First-principles data

At the r2SCAN meta-GGA level, trigonal EuCd2P2 [No. 164] shows a reflectance at a wavelength of 450 nm of 42 %, a reflectance at a wavelength of 550 nm of 35 %, a reflectance at a wavelength of 633 nm of 33 % and a reflectance at a wavelength of 650 nm of 33 %.
At the r2SCAN meta-GGA level, Sc5Co4Ru [P4/mmm] shows a reflectance at a wavelength of 450 nm of 47 %, a reflectance at a wavelength of 550 nm of 49 %, a reflectance at a wavelength of 633 nm of 48 % and a reflectance at a wavelength of 650 nm of 48 %.
At the r2SCAN meta-GGA level, NbGe2 [P6222] shows a reflectance at a wavelength of 450 nm of 57 %, a reflectance at a wavelength of 550 nm of 58 %, a reflectance at a wavelength of 633 nm of 59 % and a reflectance at a wavelength of 650 nm of 58 %.
At the r2SCAN meta-GGA level, Y2Pd4Al3 [Cmce] shows a reflectance at a wavelength of 450 nm of 43 %, a reflectance at a wavelength of 550 nm of 55 %, a reflectance at a wavelength of 633 nm of 59 % and a reflectance at a wavelength of 650 nm of 60 %.
According to r2SCAN meta-GGA, Cr2ZnC [P63/mmc] has a reflectance at a wavelength of 450 nm of 50 %, a reflectance at a wavelength of 550 nm of 53 %, a reflectance at a wavelength of 633 nm of 53 % and a reflectance at a wavelength of 650 nm of 53 %.
According to r2SCAN meta-GGA, trigonal Fe2Ni7 [No. 162] has a reflectance at a wavelength of 450 nm of 64 %, a reflectance at a wavelength of 550 nm of 66 %, a reflectance at a wavelength of 633 nm of 67 % and a reflectance at a wavelength of 650 nm of 68 %.
According to r2SCAN+rVV10, Bi2SbTe3 [P-3m1] has a reflectance at a wavelength of 450 nm of 75 %, a reflectance at a wavelength of 550 nm of 71 %, a reflectance at a wavelength of 633 nm of 67 % and a reflectance at a wavelength of 650 nm of 65 %.
According to r2SCAN meta-GGA, rhombohedral BaMg2Zn2Ge2 [No. 166] has a reflectance at a wavelength of 450 nm of 57 %, a reflectance at a wavelength of 550 nm of 51 %, a reflectance at a wavelength of 633 nm of 53 % and a reflectance at a wavelength of 650 nm of 53 %.
According to r2SCAN meta-GGA, hexagonal Nb3AuC2 [No. 194] has a reflectance at a wavelength of 450 nm of 48 %, a reflectance at a wavelength of 550 nm of 56 %, a reflectance at a wavelength of 633 nm of 62 % and a reflectance at a wavelength of 650 nm of 64 %.
At the r2SCAN meta-GGA level, trigonal RhPd2In6 [No. 164] shows a reflectance at a wavelength of 450 nm of 54 %, a reflectance at a wavelength of 550 nm of 57 %, a reflectance at a wavelength of 633 nm of 68 % and a reflectance at a wavelength of 650 nm of 71 %.
According to r2SCAN meta-GGA, monoclinic AgBiVO5 [No. 15] has a reflectance at a wavelength of 450 nm of 19 %, a reflectance at a wavelength of 550 nm of 16 %, a reflectance at a wavelength of 633 nm of 14 % and a reflectance at a wavelength of 650 nm of 15 %.
According to r2SCAN meta-GGA, Ba3Rh4Ge4 [I-43m] has a reflectance at a wavelength of 450 nm of 44 %, a reflectance at a wavelength of 550 nm of 45 %, a reflectance at a wavelength of 633 nm of 44 % and a reflectance at a wavelength of 650 nm of 44 %.
According to r2SCAN meta-GGA, orthorhombic Nb5Rh6Pd [No. 71] has a reflectance at a wavelength of 450 nm of 62 %, a reflectance at a wavelength of 550 nm of 63 %, a reflectance at a wavelength of 633 nm of 62 % and a reflectance at a wavelength of 650 nm of 63 %.
At the r2SCAN meta-GGA level, Sn8Bi [I4/mmm] shows a reflectance at a wavelength of 450 nm of 85 %, a reflectance at a wavelength of 550 nm of 83 %, a reflectance at a wavelength of 633 nm of 86 % and a reflectance at a wavelength of 650 nm of 86 %.
According to r2SCAN meta-GGA, La2Pt4SnSi3 [P-4m2] has a reflectance at a wavelength of 450 nm of 45 %, a reflectance at a wavelength of 550 nm of 43 %, a reflectance at a wavelength of 633 nm of 49 % and a reflectance at a wavelength of 650 nm of 50 %.
According to r2SCAN meta-GGA, AgAu [I41/amd] has a reflectance at a wavelength of 450 nm of 38 %, a reflectance at a wavelength of 550 nm of 89 %, a reflectance at a wavelength of 633 nm of 92 % and a reflectance at a wavelength of 650 nm of 93 %.
According to r2SCAN meta-GGA, tetragonal YCu6Si2 [No. 123] has a reflectance at a wavelength of 450 nm of 46 %, a reflectance at a wavelength of 550 nm of 52 %, a reflectance at a wavelength of 633 nm of 63 % and a reflectance at a wavelength of 650 nm of 64 %.
At the r2SCAN meta-GGA level, triclinic Pd2Al13 [No. 2] shows a reflectance at a wavelength of 450 nm of 77 %, a reflectance at a wavelength of 550 nm of 77 %, a reflectance at a wavelength of 633 nm of 79 % and a reflectance at a wavelength of 650 nm of 80 %.
According to r2SCAN meta-GGA, monoclinic Nb4CN [No. 12] has a reflectance at a wavelength of 450 nm of 52 %, a reflectance at a wavelength of 550 nm of 52 %, a reflectance at a wavelength of 633 nm of 52 % and a reflectance at a wavelength of 650 nm of 53 %.
According to r2SCAN meta-GGA, hexagonal CaPd3Ga2 [No. 191] has a reflectance at a wavelength of 450 nm of 53 %, a reflectance at a wavelength of 550 nm of 67 %, a reflectance at a wavelength of 633 nm of 70 % and a reflectance at a wavelength of 650 nm of 69 %.
According to r2SCAN+rVV10, monoclinic InSb2Se [No. 8] has a reflectance at a wavelength of 450 nm of 59 %, a reflectance at a wavelength of 550 nm of 55 %, a reflectance at a wavelength of 633 nm of 56 % and a reflectance at a wavelength of 650 nm of 55 %.
According to r2SCAN meta-GGA, monoclinic Zr6P2O [No. 12] has a reflectance at a wavelength of 450 nm of 52 %, a reflectance at a wavelength of 550 nm of 53 %, a reflectance at a wavelength of 633 nm of 53 % and a reflectance at a wavelength of 650 nm of 54 %.
At the r2SCAN meta-GGA level, tetragonal Sr2Pt4InAs3 [No. 115] shows a reflectance at a wavelength of 450 nm of 36 %, a reflectance at a wavelength of 550 nm of 48 %, a reflectance at a wavelength of 633 nm of 51 % and a reflectance at a wavelength of 650 nm of 51 %.
At the r2SCAN meta-GGA level, BaAu3Al4 [P4/mmm] shows a reflectance at a wavelength of 450 nm of 46 %, a reflectance at a wavelength of 550 nm of 49 %, a reflectance at a wavelength of 633 nm of 67 % and a reflectance at a wavelength of 650 nm of 69 %.
According to r2SCAN meta-GGA, MgRh4CuGa2 [P4/mmm] has a reflectance at a wavelength of 450 nm of 51 %, a reflectance at a wavelength of 550 nm of 51 %, a reflectance at a wavelength of 633 nm of 51 % and a reflectance at a wavelength of 650 nm of 52 %.
According to r2SCAN meta-GGA, tetragonal YAu2Zn9 [No. 141] has a reflectance at a wavelength of 450 nm of 64 %, a reflectance at a wavelength of 550 nm of 63 %, a reflectance at a wavelength of 633 nm of 64 % and a reflectance at a wavelength of 650 nm of 64 %.
At the r2SCAN meta-GGA level, tetragonal HoCoIn5 [No. 123] shows a reflectance at a wavelength of 450 nm of 62 %, a reflectance at a wavelength of 550 nm of 66 %, a reflectance at a wavelength of 633 nm of 59 % and a reflectance at a wavelength of 650 nm of 58 %.
At the r2SCAN meta-GGA level, tetragonal lanthanum dicarbide shows a reflectance at a wavelength of 450 nm of 7 %, a reflectance at a wavelength of 550 nm of 62 %, a reflectance at a wavelength of 633 nm of 85 % and a reflectance at a wavelength of 650 nm of 86 %.
At the r2SCAN meta-GGA level, trigonal Sr3GaTi2O9 [No. 164] shows a reflectance at a wavelength of 450 nm of 14 %, a reflectance at a wavelength of 550 nm of 12 %, a reflectance at a wavelength of 633 nm of 10 % and a reflectance at a wavelength of 650 nm of 10 %.
At the r2SCAN meta-GGA level, cubic MgNi3B [No. 221] shows a reflectance at a wavelength of 450 nm of 44 %, a reflectance at a wavelength of 550 nm of 55 %, a reflectance at a wavelength of 633 nm of 62 % and a reflectance at a wavelength of 650 nm of 63 %.
At the r2SCAN meta-GGA level, orthorhombic Dy2ReB6 [No. 55] shows a reflectance at a wavelength of 450 nm of 41 %, a reflectance at a wavelength of 550 nm of 42 %, a reflectance at a wavelength of 633 nm of 40 % and a reflectance at a wavelength of 650 nm of 40 %.
At the r2SCAN meta-GGA level, Sc4InGaC2 [P-6m2] shows a reflectance at a wavelength of 450 nm of 39 %, a reflectance at a wavelength of 550 nm of 48 %, a reflectance at a wavelength of 633 nm of 54 % and a reflectance at a wavelength of 650 nm of 55 %.